Computed values

When a neutral Cd vacancy in OsCd2C6N6 (P-31m) (30-atom cell) is calculated with LDA, the theoretical widest gap near the Fermi level is 2.293 eV and the theoretical gap between filled and empty levels is 0.000 eV.
When a substitutional Ba impurity at the Cs site in CsTe (#55) (12.5% Ba) is calculated with B1WC, the theoretical widest gap near the Fermi level is 0.814 eV, the theoretical gap between filled and empty levels is 0.000 eV, the net spin moment of the cell is 1 μB and the largest spin moment on one atom is 0.140 μB.
When Tl2ZnSiTe4 (#121) is calculated with HSE06, the theoretical widest gap near the Fermi level is 0.995 eV and the theoretical gap between filled and empty levels is 0.995 eV.
When orthorhombic iron disilicide is calculated with GW (G0W0@PBEsol), the theoretical widest gap near the Fermi level is 1.011 eV and the theoretical gap between filled and empty levels is 1.011 eV. Measurements on it find a band gap of 0.86 eV (β, quasidirect).
We ran DSH on CaPdSeO6 (P312) and found that its theoretical widest gap near the Fermi level is 4.885 eV and its theoretical gap between filled and empty levels is 4.885 eV.
When MgZn5S5Te (#156) is calculated with sX-LDA, the theoretical widest gap near the Fermi level is 0.905 eV and the theoretical gap between filled and empty levels is 0.905 eV.
We ran BEEF-vdW on a substitutional Ga impurity at the Cd site (site 1 of 6) in Cd6ZnS2Se5 (#160) (1 in 24) and found that its theoretical widest gap near the Fermi level is 0.497 eV and its theoretical gap between filled and empty levels is 0.000 eV.
When a substitutional Ga impurity at the Si site in BaCa2MgSi2O8 (#147) (1 in 6) is calculated with PBEsol, the theoretical widest gap near the Fermi level is 4.909 eV and the theoretical gap between filled and empty levels is 0.000 eV.